Computed values

non-crystalline InGaZnO$_4$, O atom (bonded to 1 In, 1 Ga and 2 Zn; 2.73 Å from the defect) at an O vacancy holding two H (charge +2; as one H on metal and a hydroxyl; the missing O was bonded to 2 In, 1 Ga and 1 Zn; nearest metals Ga at 2.0 Å, In at 2.2 Å, Zn at 2.5 Å, In at 2.5 Å and Zn at 3.2 Å); r2SCAN (remark: such values missed their lab check; a learned potential made the glass); ¹⁷O C_Q 3.34 MHz; electric field gradient asymmetry parameter 0.16
gallium zinc oxide (amorphous, 1 Ga per 5 Zn), O atom (bonded to 4 Zn at 1.93 to 2.05 Å) (the lower in coupling of 2 such), non-defective cell, melt-quench realization 2; r2SCAN with semicore states (remark: such values missed their lab check; a learned potential made the glass); ¹⁷O C_Q -2.69 MHz
amorphous indium gallium zinc oxide with an atomic ratio of In:Ga:Zn = 4:2:3, O atom (bonded to 3 In and 1 Zn; to 2 In and 1 Zn without the defect; 2.94 Å from the defect) at an O vacancy holding one H (charge +1; as H on metal; the missing O was bonded to 3 In and 1 Zn; nearest metals In at 1.9 Å, Zn at 2.0 Å, In at 2.5 Å, In at 3.1 Å and Zn at 3.5 Å); r2SCAN (remark: such values missed their lab check; a learned potential made the glass); ¹⁷O C_Q -2.29 MHz; electric field gradient asymmetry parameter 0.80
indium zinc oxide (amorphous, 2 In per 1 Zn), O atom (bonded to 3 In and 1 Zn; 3.45 Å from the defect) at interstitial H (charge -1; as a hydroxyl; nearest metals Zn at 2.5 Å, Zn at 2.6 Å, In at 2.6 Å, In at 2.6 Å and In at 2.8 Å); HSE06 on r2SCAN geometries (remark: such values missed their lab check; a learned potential made the glass; it may ionize in a larger cell; metals trap two of the electrons, and in HSE06 such forms are almost never as stable as charge +1; includes a lasting rearrangement of the glass); ¹⁷O C_Q 2.54 MHz
amorphous In-Ga-Zn oxide (In:Ga:Zn = 2:1:1), O atom (bonded to 2 In and 2 Zn; 2.87 Å from the defect) at an O vacancy holding two H (charge 0; as two H on metals; the missing O was bonded to 2 In and 2 Zn; nearest metals Zn at 2.0 Å, In at 2.1 Å, In at 2.2 Å, Zn at 2.5 Å and Zn at 3.4 Å); r2SCAN (remark: such values missed their lab check; a learned potential made the glass); ¹⁷O C_Q -1.76 MHz; electric field gradient asymmetry parameter 0.89
amorphous In-Ga-Zn oxide (In:Ga:Zn = 1:2:1), O atom (bonded to 3 Ga; 3.01 Å from the defect) at interstitial H (charge -1; as H on metal; nearest metals Ga at 1.5 Å, Ga at 2.7 Å, In at 2.8 Å, Ga at 3.0 Å and Ga at 3.0 Å); r2SCAN (remark: such values missed their lab check; a learned potential made the glass; usually not the lowest form at this charge; includes a lasting rearrangement of the glass); ¹⁷O C_Q 5.95 MHz; electric field gradient asymmetry parameter 0.24
amorphous indium gallium zinc oxide with an atomic ratio of In:Ga:Zn = 3:1:2, O atom (bonded to 3 In and 1 Ga; 3.73 Å from the defect) at interstitial H (charge -1; as H on metal; nearest metals Ga at 1.6 Å, In at 2.2 Å, Zn at 3.2 Å, Zn at 3.3 Å and Zn at 3.3 Å); HSE06 on r2SCAN geometries (remark: such values missed their lab check; a learned potential made the glass; usually not the lowest form at this charge); ¹⁷O C_Q 3.85 MHz
amorphous indium gallium zinc oxide with an atomic ratio of In:Ga:Zn = 2:2:1, O atom (bonded to 2 In and 1 Ga; 3.56 Å from the defect) at interstitial H (charge -1; as H on metal; nearest metals In at 1.7 Å, In at 3.1 Å, In at 3.2 Å, Ga at 3.4 Å and Ga at 3.5 Å); HSE06 on r2SCAN geometries (remark: such values missed their lab check; a learned potential made the glass; usually not the lowest form at this charge; includes a lasting rearrangement of the glass); ¹⁷O C_Q 5.39 MHz
amorphous indium gallium zinc oxide with an atomic ratio of In:Ga:Zn = 10:1:1, O atom (neighbours Ga at 1.87 Å (which has 4 O), In at 2.09 Å (5 O), In at 2.10 Å (4 O); 2.35 Å from the defect) at an O vacancy (charge 0; the missing O was bonded to 3 In; nearest metals In at 1.7 Å, In at 2.1 Å, In at 2.1 Å, In at 3.1 Å and In at 3.6 Å); LAK on r2SCAN geometries (remark: such values missed their lab check; a learned potential made the glass); ¹⁷O C_Q 3.81 MHz; electric field gradient asymmetry parameter 0.09
gallium zinc oxide (amorphous, 1 Ga per 2 Zn), O atom (bonded to 1 Ga and 3 Zn; 2.85 Å from the defect) (the higher in coupling of 2 such) at an O vacancy holding two H (charge +2; as one H on metal and a hydroxyl; the missing O was bonded to 2 Ga and 1 Zn; nearest metals Ga at 1.8 Å, Ga at 1.9 Å, Zn at 2.3 Å, Zn at 2.7 Å and Zn at 3.6 Å); HSE06 on r2SCAN geometries (remark: such values missed their lab check; a learned potential made the glass); ¹⁷O C_Q 3.81 MHz
gallium zinc oxide (amorphous, 2 Ga per 1 Zn), O atom (bonded to 3 Ga; 2.69 Å from the defect) at an O vacancy (charge +2; the missing O was bonded to 2 Ga and 1 Zn; nearest metals Zn at 2.6 Å, Ga at 2.9 Å, Ga at 3.0 Å, Ga at 3.1 Å and Ga at 3.2 Å); r2SCAN (remark: such values missed their lab check; a learned potential made the glass); ¹⁷O C_Q 5.62 MHz; electric field gradient asymmetry parameter 0.60
amorphous indium gallium zinc oxide with an atomic ratio of In:Ga:Zn = 5:1:6, O atom (bonded to 2 In and 1 Zn at 1.96 to 2.12 Å), non-defective cell, melt-quench realization 3; LAK on r2SCAN geometries (remark: such values missed their lab check; a learned potential made the glass); ¹⁷O C_Q 5.01 MHz
non-crystalline Ga$_2$O$_3$, O atom (bonded to 3 Ga at 1.82 to 2.05 Å), non-defective cell, melt-quench realization 4; HSE06 on r2SCAN geometries (remark: such values missed their lab check; a learned potential made the glass); ¹⁷O C_Q 6.47 MHz
gallium zinc oxide (amorphous, 5 Ga per 1 Zn), O atom (bonded to 2 Ga; 3.90 Å from the defect) at an O vacancy holding two H (charge 0; as two H on metals; the missing O was bonded to 2 Ga and 2 Zn; nearest metals Zn at 1.8 Å, Ga at 2.0 Å, Ga at 2.1 Å, Zn at 2.3 Å and Ga at 3.3 Å); r2SCAN (remark: such values missed their lab check; a learned potential made the glass); ¹⁷O C_Q 5.81 MHz; electric field gradient asymmetry parameter 0.62
amorphous In-Ga oxide (In:Ga = 1:1), O atom (bonded to 3 In and 1 Ga; 2.97 Å from the defect) at an O vacancy (charge 0; the missing O was bonded to 1 In and 2 Ga; nearest metals Ga at 1.4 Å, Ga at 1.6 Å, In at 2.6 Å, In at 3.8 Å and In at 3.9 Å); LAK on r2SCAN geometries (remark: such values missed their lab check; a learned potential made the glass); ¹⁷O C_Q 2.13 MHz
indium zinc oxide (amorphous, 1 In per 3 Zn), O atom (bonded to 4 Zn at 1.94 to 2.15 Å), non-defective cell, melt-quench realization 2; HSE06 on r2SCAN geometries (remark: such values missed their lab check; a learned potential made the glass); ¹⁷O C_Q -1.83 MHz
amorphous In-Zn oxide (In:Zn = 1:1), O atom (bonded to 2 In and 1 Zn; to 2 In and 2 Zn without the defect; 3.86 Å from the defect) at interstitial H (charge -1; as a hydroxyl; nearest metals Zn at 2.5 Å, Zn at 2.6 Å, Zn at 2.7 Å, In at 2.8 Å and Zn at 3.0 Å); HSE06 on r2SCAN geometries (remark: such values missed their lab check; a learned potential made the glass; it may ionize in a larger cell; metals trap two of the electrons, and in HSE06 such forms are almost never as stable as charge +1; includes a lasting rearrangement of the glass); ¹⁷O C_Q 4.11 MHz
amorphous indium gallium zinc oxide with an atomic ratio of In:Ga:Zn = 1:3:2, O atom (bonded to 1 In and 3 Zn; 3.33 Å from the defect) at an O vacancy (charge +2; the missing O was bonded to 2 In, 1 Ga and 1 Zn; nearest metals Ga at 2.1 Å, In at 2.3 Å, Zn at 2.5 Å, In at 2.7 Å and Ga at 3.6 Å); r2SCAN (remark: such values missed their lab check; a learned potential made the glass; includes a lasting rearrangement of the glass; the sign means little, as η is near 1); ¹⁷O C_Q -1.82 MHz; electric field gradient asymmetry parameter 0.94
indium gallium oxide (amorphous, 1 In per 2 Ga), O atom (bonded to 1 In and 2 Ga; 3.67 Å from the defect) at interstitial H (charge -1; as H on metal; nearest metals In at 1.8 Å, In at 2.0 Å, Ga at 2.8 Å, In at 3.0 Å and In at 3.6 Å); r2SCAN (remark: such values missed their lab check; a learned potential made the glass; usually not the lowest form at this charge; includes a lasting rearrangement of the glass); ¹⁷O C_Q 6.28 MHz; electric field gradient asymmetry parameter 0.43
amorphous indium gallium zinc oxide with an atomic ratio of In:Ga:Zn = 1:1:4, O atom (bonded to 1 In, 1 Ga and 1 Zn; 3.71 Å from the defect) at interstitial H (charge -1; as H on metal; nearest metals Zn at 1.6 Å, Zn at 1.9 Å, Zn at 2.6 Å, Zn at 2.8 Å and Zn at 2.9 Å); LAK on r2SCAN geometries (remark: such values missed their lab check; a learned potential made the glass; usually not the lowest form at this charge; includes a lasting rearrangement of the glass); ¹⁷O C_Q 4.22 MHz
amorphous indium gallium zinc oxide with an atomic ratio of In:Ga:Zn = 2:1:2, O atom (bonded to 3 In; 2.99 Å from the defect) at interstitial H (charge -1; as H on metal; nearest metals Zn at 1.7 Å, In at 1.8 Å, In at 2.4 Å, In at 3.1 Å and Zn at 3.6 Å); HSE06 on r2SCAN geometries (remark: such values missed their lab check; a learned potential made the glass; usually not the lowest form at this charge); ¹⁷O C_Q 5.55 MHz
amorphous indium gallium zinc oxide with an atomic ratio of In:Ga:Zn = 4:1:1, O atom (bonded to 2 In and 1 Zn at 1.98 to 2.09 Å), non-defective cell, melt-quench realization 1; r2SCAN with semicore states (remark: such values missed their lab check; a learned potential made the glass); ¹⁷O C_Q 6.14 MHz
gallium zinc oxide (amorphous, 1 Ga per 1 Zn), O atom (bonded to 1 Ga and 2 Zn at 1.80 to 2.03 Å), non-defective cell, melt-quench realization 2; r2SCAN (remark: such values missed their lab check; a learned potential made the glass); ¹⁷O C_Q 5.01 MHz; electric field gradient asymmetry parameter 0.35
amorphous indium gallium zinc oxide with an atomic ratio of In:Ga:Zn = 1:1:2, O atom (bonded to 2 In and 2 Zn; 3.66 Å from the defect) at interstitial H (charge +1; as a hydroxyl; nearest metals In at 2.5 Å, Zn at 2.5 Å, In at 2.7 Å, In at 2.7 Å and Zn at 2.7 Å); LAK on r2SCAN geometries (remark: such values missed their lab check; a learned potential made the glass); ¹⁷O C_Q 2.21 MHz